[r2SCAN meta-GGA] Sr₂Mg₆RhIr in Fm3̄m, No. 225: interband part of Im ε(ω) at a photon energy of 0.5 eV = 7.8, interband part of Im ε(ω) at a photon energy of 0.75 eV = 10, interband part of Im ε(ω) at a photon energy of 1 eV = 4.5, interband part of Im ε(ω) at a photon energy of 1.25 eV = 3.5, interband part of Im ε(ω) at a photon energy of 1.5 eV = 4.2, interband part of Im ε(ω) at a photon energy of 2 eV = 12
[r2SCAN meta-GGA] SrHf₂Pt₂ in I4/mmm, No. 139: interband part of Im ε(ω) at a photon energy of 3 eV = 7.9, interband part of Im ε(ω) at a photon energy of 5 eV = 8.0